Computed values

rev-vdW-DF2//r2SCAN+rVV10 gives the etch step (*O)2SiF2 + CF4(g) → (*O)SiF3 + *OCF3 (CF4 breaking the Si-O back bond; once the site has reacted with 1 HF) on α-cristobalite SiO$_2$(101) surface with 4.9 single silanols/nm² (in-plane cell area of 1.63 nm²) (remark: r2SCAN+rVV10 missed its lab check on barriers) an activation barrier (from the adsorbed state) of 3.06 eV, a transition-state energy (relative to the separated reactants) of 2.87 eV, a reverse barrier of 2.54 eV and an overall barrier (largest rise from any state to a later one) of 3.06 eV. rev-vdW-DF2//r2SCAN+rVV10 predicts that the reaction SiH2Cl2(g) → SiHCl2* + H* (dissociative adsorption) at the two atoms of the upper terrace's last dimer (bare Si and bare Si) on clean vicinal Si(001)-2×1 with rebonded SB steps (surface supercell of 4.73 nm²) (remark: r2SCAN+rVV10 missed its lab check on barriers; the steps were kept buckled, though a level form with spins is lower in some methods) has an activation barrier (from the adsorbed state) of 0.41 eV, a transition-state energy (relative to the separated reactants) of -0.09 eV, a reverse barrier of 1.94 eV and an overall barrier (largest rise from any state to a later one) of 0.41 eV.